First-principles data

[HSE06 ΔSCF on r²SCAN+rVV10 geometries] α-cristobalite SiO2(101) with 4.9 single silanols per nm², S atom (in Br2HHfS; bonded to H and Hf; accepting an H bond from O) of the adsorbed product of the step O-HfBr3* + H2S → O-HfBr2(SH)* + HBr (earlier: HfBr4 binds at O-H and loses Br as HBr), coverage 0.61 per nm² (remark: not checked against measurements; the product may have lower forms): core-level S 2p3/2 binding-energy shift (relative to S bonded to 2 H in gaseous H2S) = -2.25 eV
[PBEsol ΔSCF on r²SCAN+rVV10 geometries] (-111)-oriented monoclinic HfO2 after surface hydroxylation (2.3 × 10¹⁴ terminal and 2.3 × 10¹⁴ bridging OH groups/cm²), S atom (in C2H5S; bonded to C, and to 2 Hf of the surface) of the adsorbed product of the step OH* + EtSH → SEt* + H2O, surface coverage 0.76 nm⁻² (remark: not checked against measurements; the product may have lower forms): core-level S 2p3/2 binding-energy shift (relative to S bonded to H and C in gaseous EtSH) = -2.55 eV
[PBEsol ΔSCF on r²SCAN+rVV10 geometries] hydrogen-passivated Si(100)-2×1 surface with a single H on every dimer atom, S atom (in O2S; bonded to 2 O, and to Si of the surface) of reacted SO2 (inserted into a surface Si-Si bond), surface coverage 0.85 nm⁻² (remark: not checked against measurements; other products may be lower; less sure, as electrons probably drifted into a level that the hole pulls down): core-level S 2p3/2 binding-energy shift (relative to S bonded to 2 O in gaseous SO2) = -4.69 eV
[PBEsol ΔSCF on r²SCAN+rVV10 geometries] clean NiAl(110), S atom (bonded to 2 Ni and 2 Al of the surface) of reacted SF4 (split into S (on Al and Ni), 2 × F (on Al and Ni) and 2 × F (on Al)), surface coverage 1.08 nm⁻² (remark: not checked against measurements; other products may be lower): core-level S 2p3/2 binding-energy shift (relative to S bonded to 4 F in gaseous SF4, after adding the adsorbate-free surface's work function) = -10.68 eV
[r²SCAN ΔSCF on r²SCAN+rVV10 geometries] bare Ru(0001) slab, S atom (in C4H9S; bonded to C, and to 3 Ru of the surface) of reacted BuSH (split into C4H9S (on Ru) and H (on Ru)), surface coverage 0.99 nm⁻² (remark: not checked against measurements; other products may be lower): core-level S 2p3/2 binding-energy shift (relative to S bonded to H and C in gaseous BuSH, after adding the adsorbate-free surface's work function) = -1.24 eV, initial-state part of the S 2p3/2 shift (relative to S bonded to H and C in gaseous BuSH, after adding the adsorbate-free surface's work function) = 2.47 eV, final-state (screening) part of the S 2p3/2 shift (relative to S bonded to H and C in gaseous BuSH, after adding the adsorbate-free surface's work function) = -3.71 eV
[RPBE ΔSCF on r²SCAN+rVV10 geometries] bare Mo(110), S atom (bonded to 4 Mo of the surface) of reacted SF6 (split into S (on Mo) and 6 × F (on Mo)), coverage 0.89 per nm² (remark: not checked against measurements; other products may be lower): core-level S 2p3/2 binding-energy shift (relative to S bonded to 6 F in gaseous SF6, after adding the adsorbate-free surface's work function) = -13.48 eV
[PBEsol ΔSCF on r²SCAN+rVV10 geometries] p(2×2)-O/Ir(111) (0.25 ML, fcc hollow), S atom (bonded to H and C, and to Ir of the surface) of intact adsorbed MeSH, surface coverage 0.98 nm⁻² (remark: not checked against measurements): core-level S 2p3/2 binding-energy shift (relative to S bonded to H and C in gaseous MeSH, after adding the adsorbate-free surface's work function) = -0.16 eV
[r²SCAN ΔSCF on r²SCAN+rVV10 geometries] bare amorphous Al2O3, S atom (in SH; bonded to H, and to Al of the surface) of reacted H2S (split into SH (on Al) and H (on O)), coverage 0.90 per nm² (remark: not checked against measurements; one small patch, and a learned potential made the glass; other products may be lower): core-level S 2p3/2 binding-energy shift (relative to S bonded to 2 H in gaseous H2S) = -2.54 eV, initial-state part of the S 2p3/2 shift (relative to S bonded to 2 H in gaseous H2S) = -0.97 eV, final-state (screening) part of the S 2p3/2 shift (relative to S bonded to 2 H in gaseous H2S) = -1.57 eV
[r²SCAN ΔSCF on r²SCAN+rVV10 geometries] clean RuAl(110), S atom (bonded to H and C, and to 2 Ru of the surface) of intact adsorbed BuSH, surface coverage 1.00 nm⁻² (remark: not checked against measurements; at best metastable, as a reacted form is lower): core-level S 2p3/2 binding-energy shift (relative to S bonded to H and C in gaseous BuSH, after adding the adsorbate-free surface's work function) = -0.17 eV, initial-state part of the S 2p3/2 shift (relative to S bonded to H and C in gaseous BuSH, after adding the adsorbate-free surface's work function) = 3.11 eV, final-state (screening) part of the S 2p3/2 shift (relative to S bonded to H and C in gaseous BuSH, after adding the adsorbate-free surface's work function) = -3.28 eV